SiO2 (amorphous, OH surface density 4.1/nm²), etch step (*O)3SiF + HCl(g) + NH3(g) → (*O)2SiClF + *OH + NH3(g) (HCl breaking the Si-O back bond, with NH3 as the proton's relay), at the Si that starts bonded to F at 1.58, O at 1.60, O at 1.61 and O at 1.63 Å, whose 1.63 Å bond breaks, 1.45 nm² cell / HSE06-D3(BJ)//r²SCAN+rVV10 (remark: one patch of a glass that a learned potential made; one site of one small amorphous model; the reference surface relaxed to a lower form; the saddle covers only a later part of the step; the surface is metastable, as it has a lower form) / computed thin-slab band gap including surface states at the transition state: 7.15 eV
Si(111), with one H on each top Si atom, etch step (*Si)3Si• + ClF3(g) → (*Si)3SiF + ClF2(g) (the dangling bond taking F from ClF3), 1.15 nm² cell / r²SCAN+rVV10 (remark: its k-points omit Γ, so the gap may be too wide) / computed electronic band gap of the thin slab prior to the step, with surface states included: 1.10 eV